Within r2SCAN ΔSCF, zinc-site silver (AgZn) in zinc blende ZnSe (F4̄3m, cubic) (charge -1, atom: Se with 3 Zn at 2.40 Å and 1 Ag at 2.59 Å, 2.6 Å from the defect) (remark: such values missed their lab check, which had only other elements) is found to have a Se 3d core-level shift relative to the perfect crystal of -0.73 eV, an initial-state component of the selenium 3d XPS chemical shift, referenced to the defect-free host of -0.73 eV and a screening contribution to the Se 3d binding-energy shift with respect to the pristine crystal of 0.00 eV.